Simulation summary

Compound; Space group; Case; Functional; Remark; Result
VTe5; Cmcm; -; HSE06+D3(BJ); -; "electronic DOS in a window of about ±0.4 eV centered on the Fermi energy 0.183 states/eV per atom; largest local magnetic moment (spin contribution) 1.826 μB"
ordered In0.6Al0.4Sb(100) surface; Imm2; 6.8-Å-thick slab; r2SCAN meta-GGA; -; IP 4.96 eV
CuIrRu8Ni6; C2/m; -; PET-OMat-S (machine-learned potential); -; mean atomic volume 12.8 Å^3/atom
Zn8S3O2SeTe2; Pmm2; -; DFT (PBEsol); -; mean atomic volume 19.5 Å^3/atom
SrAl2Te4; Cccm; neutral aluminum on the tellurium site (Al_Te) (site 2 of 2), 28-atom host supercell; HSE06 hybrid DFT; -; "theoretical electronic gap between occupied and empty levels 0.693 eV; total spin moment m_s of the cell 1 μB; largest local magnetic moment (spin contribution) 0.127 μB"
LaScGeO5; C2/c; sulfur at the oxygen position (S_O) (site 1 of 3), with 10% sulfur; HSE06 hybrid DFT; -; "theoretical widest DOS gap near the Fermi level E_F 3.420 eV; theoretical electronic gap between occupied and empty levels 3.420 eV"
NiAs-type MgTe; -; germanium at the tellurium position (Ge_Te), with 6.25% germanium; r2SCAN meta-GGA; doubtful; largest local magnetic moment (spin contribution) 0.734 μB
Ba3PbCa4Te8; I4/mmm; -; r2SCAN meta-GGA; -; "hole effective mass (harmonic mean over directions) 0.450 m0; energy relative to the composition-weighted average of BaCaTe2 and PbCaTe2 in their P4/mmm forms 6.653 meV per atom"
Rh5Zn(101) surface; P4/mmm; 10.5-Å-thick slab; r2SCAN meta-GGA; -; "average distance from each atom to its closest neighbor 2.600 Å; geometric slab thickness excluding atomic radii 9.414 Å; shortest interatomic distance 2.559 Å"
B4As3P; P63mc; -; PET-MAD-S 1.6 (machine-learned potential); -; "C44 107.3 GPa; largest normal-mode wavenumber at the simulation cell's Brillouin-zone center 759.9 cm^-1; energy relative to the composition-weighted average of BP and BAs in their P63mc forms 11.42 meV per atom; VRH Poisson's ratio 0.148; empirical-model Hv 19.36 GPa; polycrystalline P-wave velocity 8.116 km s⁻¹"
Nb4MoCN4; P3m1; neutral Nb vacancy (site 1 of 4), 40-atom cell; DFT (PBEsol); -; electronic DOS in a window of about ±0.4 eV centered on the Fermi energy 0.211 states/eV per atom
W2C3; Imm2; -; r2SCAN meta-GGA; -; electronic DOS in a window of about ±0.4 eV centered on the Fermi energy 0.343 states/eV per atom
Ta2Sn2S7Se; P3m1; phosphorus at the sulfur position (P_S) (site 1 of 7), 1/28 substitution; r2SCAN+D3(BJ); -; "unit-cell edge length a 3.530 Å; unit cell dimension c 23.84 Å; average distance from the impurity site to the 3 nearest atoms 2.540 Å; change in average atomic volume -0.352 %"
ScSbSeTe2; C2/m; -; HISS+SOC; -; theoretical bandgap 1.44 eV
fluorite-type NiSi2; -; vanadium at the silicon position, with 6.25% vanadium; r2SCAN meta-GGA; -; "unit-cell edge length a 5.391 Å; average distance from the impurity site to the 4 nearest atoms 2.361 Å; change in average atomic volume 0.379 %"
PbMn2I6; C2/m; free-standing 2D crystal, 2 monolayers; HSE06+D3; -; "average distance from each atom to its closest neighbor 2.953 Å; vertical distance between the top and bottom atoms 10.82 Å; average interlayer distance d 7.156 Å"